Simulation summary

the aqueous cleavage of the Si-Si bond of SiH2F-SiH3 (a cluster model of silicon) by NH2O⁻, 3 further explicit waters, etchant at 1 mol/L, associative path; ωB97M-V/C-PCM//B3LYP-D4 (remark: this method missed its lab check); Gibbs free energy of the fourth transition state (H transfer) relative to the separated reactants at 25 °C: -20.5 kJ/mol; ΔG(separated reactants → product complex) at 25 °C: -155.1 kJ/mol
HfO2, recoiling O atom, monoclinic baddeleyite structure, axes a < b < c, β = 99°, bonded to 3 Hf, 192-atom cell at 0 K, kicked along [0.56 1 0.7], 55° from pointing at a bonded neighbour, on a line that passes 0.8 Å from the O atom 2.7 Å ahead, one trajectory after a recoil of 35.7 eV; r2SCAN molecular dynamics; E_pot(t = 313.09 fs) − E_pot(perfect crystal): 16.05 eV; E_pot(t = 470.59 fs) − E_pot(perfect crystal): 12.64 eV